First-principles data

The point defect V_{Si}^× (site 3 of 4) in Ge2Si (Pmm2, no. 25) (48-atom cell, Si-rich growth conditions) was studied in r²SCAN, where its formation energy equals 3.33 eV.

Within PBEsol, the point defect Cd_{Te}^× (site 2 of 2) in Cd7Se5Te2 (R3m, no. 160) (42 atoms per supercell, pure elements as reference) is found to have a formation energy of 2.50 eV.

Within HSE06+D3(BJ), a neutral Se-on-Sn antisite (site 2 of 4) in Sn4GeS4Se6 (P3m1) (45-atom cell, from the pure elements) (remark: doubtful: it includes the strain energy of another functional's geometry) is found to have a formation energy of 2.08 eV.

The point defect V_{O}^× in H4FeO2Br2 (C2/m, no. 12) (36 atoms per supercell, pure elements as reference) was studied in HSE06, where its formation energy equals 3.23 eV.

Within MACE-MPA-0 (machine-learned potential), the point defect V_{Sb}^× (4-fold site) in Sr2LaRh4Sb3 (P-4m2, no. 115) (30 atoms per supercell, pure elements as reference) is found to have a formation energy of 2.55 eV.

Within r²SCAN, the point defect V_{F}^× (site 3 of 4) in KSb4F13 (I-4, no. 82) (36 atoms per supercell, pure elements as reference) is found to have a formation energy of 4.82 eV.

Within PBEsol, the point defect V_{N}^× (site 2 of 2) in Sc5GaN6 (C2/m, no. 12) (36 atoms per supercell, pure elements as reference) is found to have a formation energy of 3.06 eV.

Within OFR2, the point defect V_{Sn}^× in Nb2Sn (I4/mmm, no. 139) (27-atom cell, Nb-rich growth conditions) (remark: doubtful: it includes the strain energy of another functional's geometry) is found to have a formation energy of 3.04 eV.